Calculated properties

OFR2 predicts that the Ti2CuH2 (100) surface [I4/mmm] (7.8 Å thin film) has a vacuum work function of 3.78 eV.

hybrid DFT (HSE06) gives the Co2CuAl3 (101) surface [P4/mmm] (13.4 Å thin film) (remark: doubtful: the cells may be in different spin or electronic states, so their differences needn't come from the stated change) a vacuum work function of 3.91 eV.

hybrid DFT (HSE06) predicts that the (100) surface of Pt8Al [I4/mmm] (4.1 Å film) has a vacuum work function of 5.15 eV.

mBEEF gives the LaIrPtSi2 (100) surface [P4/nmm] (8.4 Å thin film) a vacuum work function of 4.31 eV.

hybrid DFT (HSE06) gives the Sc2As (001) surface [P4/nmm] (14.8 Å thin film) a vacuum work function of 2.44 eV.

DFT (PBEsol) gives the Cr4GeC2As (11-20) surface [P-6m2] (4.4 Å thin film) a vacuum work function of 4.44 eV.

DFT (PBEsol) gives the ZrNb2CrC4 (11-20) surface [R3m] (4.7 Å thin film) a vacuum work function of 3.98 eV.

PBEsol+SOC gives the (111) surface of NbW [Fd-3m] (11.1 Å film) a vacuum work function of 3.62 eV.

DFT (r2SCAN) predicts that the (010) surface of PtPdIn [C2/m] (4.1 Å film) has a vacuum work function of 4.62 eV.

r2SCAN+SOC predicts that the Zr2Pt3Si4 (110) surface [Cmce] (10.1 Å thin film) has a vacuum work function of 4.56 eV.

DFT (r2SCAN) predicts that the Pt2CuIn (100) surface [I4/mmm] (6.0 Å thin film) has a vacuum work function of 4.77 eV.

DFT (PBEsol) predicts that the (001) surface of IrCo6Ni5 [Immm] (10.4 Å film) has a vacuum work function of 4.83 eV.

DFT (PBEsol) gives the V5Ru2Fe (100) surface [I4/mmm] (10.3 Å thin film) a vacuum work function of 4.80 eV.

WC predicts that a (100) film of Y8Ag2Ga (around 8 Å in thickness, indices relative to the ordered structure's axes) has a vacuum work function of 2.72 eV.

hybrid DFT (HSE06) predicts that the CrB-type scandium monosilicide (100) surface (5.9 Å thin film) has a vacuum work function of 4.02 eV.

DFT (PBEsol) gives the L12-ordered AgCu3 (111) surface (4.3 Å thin film) (remark: doubtful) a vacuum work function of 4.83 eV.

r2SCAN+rVV10 gives the (001) surface of Sc5Co2 [C2/c] (6.3 Å film) a vacuum work function of 3.37 eV.

rVV10 predicts that the (0001) surface of Pt3Te8 [R-3] (10.8 Å film) has a vacuum work function of 4.79 eV.

hybrid DFT (HSE06) predicts that the Hf2Pd2Au (110) surface [Cmcm] (9.3 Å thin film) has a vacuum work function of 3.72 eV.

hybrid DFT (HSE06) gives Al substituting for Pt in a sheet of PtSe2 (1 in 12) a vacuum work function of 6.15 eV.

hybrid DFT (HSE06) predicts that the IrIn2O6 (001) surface [Pnnm] (17.4 Å thin film) has a vacuum work function of 5.20 eV.

vdW-DF3-opt1 predicts that the Au6In2Sn (010) surface [C2/m] (8.0 Å thin film) has a vacuum work function of 4.81 eV.

DFT (PBEsol) predicts that the Ta5Rh4Pt (101) surface [P4/mmm] (8.4 Å thin film) has a vacuum work function of 4.25 eV.

DFT (PBEsol) predicts that the YCuAs2 (100) surface [I4/mmm] (5.8 Å thin film) has a vacuum work function of 4.33 eV.